{"compound": "cubic lutetium dihydride", "method": "DFT (r2SCAN)", "K_0 [GPa]": 97}
{"compound": "Sn₂Ni₃Ag₂", "space_group": "Cm, No. 8", "method": "MACE-MPA-0 (machine-learned potential)", "K_0 [GPa]": 83}